DFT results

| crystal | symmetry | case | theory | remark | substitution energy [eV] |
|---|---|---|---|---|---|
| ordered In$_{0.125}$Ga$_{0.875}$Te$_{0.25}$Se$_{0.75}$ | P1 | S-for-Te substitution (next to 1 Ga and 2 In), 1 of 4 replaced | r2SCAN+D3(BJ) | doubtful: it includes the strain energy of another functional's geometry | -1.05 |
| Y$_2$Pd$_4$CuGa$_3$ | C222 | Ni-for-Pd substitution (site 2 of 3), 1 of 12 replaced | r²SCAN | - | 0.75 |
| Y2Sc5AlN8 | C2/m | O substituting for N (next to 4 Sc and 2 Y), 1 in 16 | SCAN+rVV10 | doubtful: it includes the strain energy of another functional's geometry | -3.16 |
| spinel germanium(IV) nitride | - | Re-for-Ge substitution (6-fold site), 1 of 12 replaced | HSE06 | doubtful: it includes the strain energy of another functional's geometry | 1.34 |
| Be$_2$CuGaS$_4$ | I$\bar{4}$2m | Si-for-Ga substitution, 1 of 4 replaced | PBEsol | - | 2.11 |
| In2Al3P3Sb2 | R3m | Ge substituting for In (next to 1 P and 3 Sb), 1 in 8 | PBEsol | - | 0.48 |
| UFeC$_2$ | P4/nmm | Lu-for-U substitution, 1 of 8 replaced | LDA+SOC | doubtful: it includes the strain energy of another functional's geometry | -0.47 |
| Pd$_2$AuBi | Fm$\bar{3}$m | Pb-for-Bi substitution, 1 of 8 replaced | HSE06 | doubtful | -0.15 |
| Ta$_4$CoP | I422 | C-for-P substitution, 1 of 4 replaced | HSE06 | doubtful: it includes the strain energy of another functional's geometry | 3.27 |
| strontium dialuminate (SrAl$_4$O$_7$) | C2/c | Na-for-Al substitution (site 1 of 2), 1 of 8 replaced | r2SCAN+rVV10 | - | 8.45 |
| LaPdZnGe$_2$ | I$\bar{4}$m2 | Ni-for-Zn substitution, 1 of 5 replaced | PBEsol | - | -0.19 |
| SrBi$_2$Al$_2$O$_7$ | R32 | Si-for-Bi substitution, 1 of 8 replaced | SevenNet-0 (machine-learned potential) | - | -3.17 |
| InGa3Sb4 | Pm | Ge substituting for Ga (site 2 of 3), 1 in 12 | r2SCAN+SOC | doubtful: it includes the strain energy of another functional's geometry | 1.14 |
| MnAu$_5$Al | P4/mmm | Re-for-Mn substitution, 1 of 4 replaced | SevenNet-0 (machine-learned potential) | - | 2.71 |
| strontium tetraborate (SrB$_4$O$_7$) | Pmn2$_1$ | H-for-O substitution (site 3 of 4), 1 of 28 replaced | r2SCAN+D3(BJ)-ATM | doubtful: it includes the strain energy of another functional's geometry | 7.36 |
| Sc$_4$FeCo$_3$ | I4/mmm | Ga-for-Co substitution (site 1 of 2), 1 of 12 replaced | OFR2 | doubtful: it includes the strain energy of another functional's geometry | -0.37 |